DFT results

compound & system & functional & remark & result \\
\hline
reaction N2H4* → 2 NH2* on Rh(111) precovered with 1.9 (MeCp) per nm² & slab cell with a surface area of 1.57 nm² & r2SCAN+rVV10//rev-vdW-DF2 & the same calculation in rev-vdW-DF2 missed its lab check on clean surfaces' barriers; any barrier to entering the layer is left out; the slab's lower magnetic state isn't used & transition-state energy relative to the gas-phase reactant -0.85 eV \\
the reaction Rh(CH2CHCH2)(CO)2* → Rh(CH2CCH2)(CO)2* + H* on Si-terminated MnP-type RhSi(011) (axes b < a < c) precovered with 12.6 Si per nm² & 1.58 nm² cell & optB88-vdW//rev-vdW-DF2 & the same calculation in rev-vdW-DF2 missed its lab check on clean surfaces' barriers; the barrier may be too high, as the path starts above the reactants' lowest state; the search may have missed a lower arrangement of the layer & transition-state energy relative to the gas-phase reactant 0.02 eV; transition-state destabilization relative to the clean surface, both energies referenced to the gas (positive = less stable) 0.94 eV \\
reaction Ir(CH2CHCHCH2)(Cp)* → Ir(CH2CHCHCH)(Cp)* + H* on Ir(100) & - & RPBE//rev-vdW-DF2 & - & transition-state energy relative to the gas-phase reactant 0.97 eV \\
loss of SiH₃ from adsorbed Si₃H₈, giving SiH₃SiH₂* and SiH₃*, on Si-terminated NbSi₂(101̄2) already carrying 3.9 N(CH₃)₂ per nm² & slab cell with a surface area of 1.53 nm² & optB88-vdW//rev-vdW-DF2 & the same calculation in rev-vdW-DF2 missed its lab check on clean surfaces' barriers; the surface itself rearranges; the layer rearranges into a higher form than its reference, and a lower one may exist; any barrier to entering the layer is left out; only an estimate, as no saddle converged & transition-state energy relative to the gas-phase reactant 0.63 eV \\
Si₂H₆* → SiH₃SiH₂* + H* on Mo₃Si(110), Si-terminated, 3.0 CO nm⁻² precoverage & slab cell with a surface area of 1.35 nm² & r2SCAN+rVV10//rev-vdW-DF2 & the same calculation in rev-vdW-DF2 missed its lab check on clean surfaces' barriers; the saddle has no imaginary mode on a rigid slab & transition-state energy relative to the gas-phase reactant -1.85 eV; transition-state destabilization relative to the clean surface, both energies referenced to the gas (positive = less stable) -0.39 eV \\
decomposition of SiH₃Cl* to SiH₂Cl* + H* over Ni/Si-terminated NiSi(111) in the presence of preadsorbed atomic chlorine (6.9 atoms/nm²) & slab cell with a surface area of 1.16 nm² & optB88-vdW//rev-vdW-DF2 & the same calculation in rev-vdW-DF2 missed its lab check on clean surfaces' barriers; any barrier to entering the layer is left out & transition-state energy relative to the gas-phase reactant 0.32 eV \\
reaction (CH3)2NNH2* → N(CH3)2* + NH2* on Ru(0001) precovered with 1.3 dmbd per nm² & 1.59 nm² cell, dmbd: 2,3-dimethylbutadiene & RPBE//rev-vdW-DF2 & any barrier to entering the layer is left out & transition-state energy relative to the gas-phase reactant 0.28 eV \\
reaction CoCp2* → Co(cyclo[CCHCHCHCH])(Cp)* + H* on Co/Si-terminated CoSi(100) precovered with 1.9 (Cp) per nm² & slab cell with a surface area of 1.56 nm² & RPBE//rev-vdW-DF2 & any barrier to entering the layer is left out & transition-state energy relative to the gas-phase reactant 0.50 eV \\
HCOOH* → COOH* + H* on Mo(110) precovered with 2.9 (CH₃)₃CN/nm² & slab cell with a surface area of 1.75 nm² & r2SCAN+rVV10//rev-vdW-DF2 & the same calculation in rev-vdW-DF2 missed its lab check on clean surfaces' barriers; any barrier to entering the layer is left out & transition-state energy relative to the gas-phase reactant -1.34 eV \\
surface reaction SiH₃CH₃_ad → SiH₂CH₃_ad + H_ad on Si-terminated TaSi₂(101̄2) in the presence of 15.7 coadsorbed F per nm² & slab cell with a surface area of 1.53 nm² & r2SCAN+rVV10//rev-vdW-DF2 & the same calculation in rev-vdW-DF2 missed its lab check on clean surfaces' barriers; the layer has a lower arrangement that the search missed; the surface itself rearranges; counts from the reactant's rearranged layer; the search may have missed a lower arrangement of the layer; may include a further rebuilding of the surface; any barrier to entering the layer is left out & transition-state energy relative to the gas-phase reactant -0.02 eV \\
F-transfer step from adsorbed SiHF₃ to the Pt(111) surface, SiHF₃* → SiHF₂* + F* & - & RPBE//rev-vdW-DF2 & it probably has a faster way to split; DFT didn't follow the whole path & transition-state energy relative to the gas-phase reactant 1.61 eV \\
reaction Co(tmeda)Cl2* → Co(CH3N(CH2)CH2CH2N(CH3)CH3)Cl2* + H* on Si-terminated CoSi2(111) precovered with 8.1 Cl per nm² & 1.49 nm² cell, tmeda: tetramethylethylenediamine & r2SCAN+rVV10//rev-vdW-DF2 & the same calculation in rev-vdW-DF2 missed its lab check on clean surfaces' barriers; the barrier may be far too high, as the path may not begin at the reactant's lowest pose; the surface itself rearranges & transition-state energy relative to the gas-phase reactant 1.92 eV \\
cleavage of SiH₂I₂* into SiHI₂* + H* on a tetragonal MoSi₂(112) slab terminated by Si and pre-covered by 9.7 CO per nm² & slab cell with a surface area of 1.24 nm² & r2SCAN+rVV10//rev-vdW-DF2 & the same calculation in rev-vdW-DF2 missed its lab check on clean surfaces' barriers; the layer has a lower arrangement that the search missed; the surface itself rearranges; counts from the reactant's rearranged layer; the top may be too high, as its layer is in a higher form than the reactant's; may include a further rebuilding of the surface & transition-state energy relative to the gas-phase reactant 3.23 eV \\
elementary step SiH₃N(CH₃)₂* → SiH₂N(CH₃)₂* + H* on δ-phase Ni₂Si(100) in the b < a < c axis setting (Ni termination) with Si pre-adsorbed at 13.4 per nm² & slab cell with a surface area of 1.05 nm² & RPBE//rev-vdW-DF2 & the surface itself rearranges & transition-state energy relative to the gas-phase reactant 0.65 eV \\
dissociation step *Ru(CO)₄ → *Ru(CO)₃ + *CO on the (110) facet of RuAl terminated by both Al and Ru & - & optB88-vdW//rev-vdW-DF2 & the same calculation in rev-vdW-DF2 missed its lab check; the barrier may be far too high, as the path may not begin at the reactant's lowest pose; it probably has a faster way to split; the saddle is mainly another motion than the bond's breaking; further bonds break past the saddle & transition-state energy relative to the gas-phase reactant -4.49 eV \\
dissociation RuF₅* → RuF₄* + F* on the mixed Ru/Si-terminated RuSi(110) surface (CsCl structure) precovered with 16.5 Ru atoms per nm² & slab cell with a surface area of 0.97 nm² & optB88-vdW//rev-vdW-DF2 & the same calculation in rev-vdW-DF2 missed its lab check on clean surfaces' barriers & transition-state energy relative to the gas-phase reactant -5.03 eV \\
dissociation of adsorbed RhF₆ into adsorbed RhF₅ and F on CH₃CH(CH₂)CH₃-precovered Al/Rh-terminated RhAl(110) (3.0 CH₃CH(CH₂)CH₃/nm²) & slab cell with a surface area of 1.01 nm² & r2SCAN+rVV10//rev-vdW-DF2 & the same calculation in rev-vdW-DF2 missed its lab check on clean surfaces' barriers; further bonds break past the saddle & transition-state energy relative to the gas-phase reactant -8.52 eV \\
reaction Al(C₂H₅)₃* → Al(C₂H₅)₂* + C₂H₅* on Al-terminated θ-CuAl₂(001) precovered with 1.1 hfac per nm² & 1.83 nm² cell, hfac: hexafluoroacetylacetonate & RPBE//rev-vdW-DF2 & the surface itself rearranges & transition-state energy relative to the gas-phase reactant 0.55 eV \\
reaction SiI₃OCH₃* → SiI₂OCH₃* + I* on Si-terminated ZrSi₂(021) (axes c < a < b) & - & RPBE//rev-vdW-DF2 & - & transition-state energy relative to the gas-phase reactant 0.48 eV \\
the reaction SiF3N(CH3)2* → N(CH3)2* + SiF3* on Si-terminated Mo5Si3(110) & - & RPBE//rev-vdW-DF2 & DFT didn't follow the whole path & transition-state energy relative to the gas-phase reactant 0.84 eV \\
reaction Ti(N(CH3)2)3(Cp)* → Ti(CH3NCH2)(N(CH3)2)2(Cp)* + H* on Si/Ti-terminated C54-TiSi2(131) (axes a < b < c) & - & r2SCAN+rVV10//rev-vdW-DF2 & the same calculation in rev-vdW-DF2 missed its lab check; the barrier may be too low, as DFT didn't follow the whole path & transition-state energy relative to the gas-phase reactant -1.01 eV \\